Calculated properties

With r2SCAN, we obtain for BaAgO2 (space group Pnma) a volume per atom of 16.9 Å³ per atom.
Calculations on ScZrCu2GeSi (space group I4mm) with r2SCAN yield a volume per atom of 16.0 Å³ per atom.
Calculations on LiCdAlP2 (space group P-4m2) with r2SCAN yield a volume per atom of 19.2 Å³ per atom.
Calculations on TiNb2S6 (space group P-3m1) with r²SCAN+rVV10 yield a volume per atom of 19.4 Å³ per atom.
With r2SCAN, we obtain for Al2SnO4 (space group Ama2) a volume per atom of 14.1 Å³ per atom.
With r2SCAN, we obtain for LaAlN2 (space group P3121) a volume per atom of 14.6 Å³ per atom.
Calculations on Hf8TiGe15O48 (space group P1) (no spin) with r2SCAN yield a volume per atom of 14.1 Å³ per atom.
Calculations on Ge2As2S6ClF (space group P-1) with HSE06+D3 yield a volume per atom of 23.4 Å³ per atom.
Calculations on Bi2ZnF12 (space group R-3) with r²SCAN+rVV10 yield a volume per atom of 13.3 Å³ per atom.
With r2SCAN, we obtain for Re7CN2 (space group P-6m2) a volume per atom of 11.8 Å³ per atom.
Calculations on Zr4CN3 (space group P63/mmc) with r2SCAN yield a volume per atom of 12.3 Å³ per atom.
With r²SCAN+rVV10, we obtain for CuNiZrTe2 (space group P3m1) a volume per atom of 21.3 Å³ per atom.
Calculations on Ti2CdN (space group P-3m1) with PBEsol yield a volume per atom of 14.0 Å³ per atom.
With r2SCAN, we obtain for HeLa2Ru4P4 (space group Pm) (ISPIN = 1) a volume per atom of 17.8 Å³ per atom.
Calculations on BiScTiO6 (space group I4) with r2SCAN yield a volume per atom of 15.1 Å³ per atom.
Calculations on SnV4O12 (space group P-1) with r2SCAN yield a volume per atom of 12.0 Å³ per atom.
With r2SCAN, we obtain for HgCd3O4 (space group Cmmm) a volume per atom of 13.5 Å³ per atom.
Calculations on BaTaO3 (space group P63/mmc) with r2SCAN yield a volume per atom of 14.1 Å³ per atom.
Calculations on Sc6GeN5 (space group P4mm) (no spin) with r2SCAN yield a volume per atom of 13.4 Å³ per atom.
With r²SCAN+rVV10, we obtain for CsCu4As2 (space group R-3m) a volume per atom of 19.1 Å³ per atom.
Calculations on CdBeF4 (space group I41/amd) with r2SCAN yield a volume per atom of 11.8 Å³ per atom.
With r²SCAN+rVV10, we obtain for ZrHgSiTe (space group P4/nmm) a volume per atom of 23.7 Å³ per atom.
With r2SCAN, we obtain for Sc2MgHfAs4 (space group I4/mmm) a volume per atom of 20.5 Å³ per atom.
Calculations on GeSi15C16 (space group Pmm2) with r²SCAN+rVV10 yield a volume per atom of 10.4 Å³ per atom.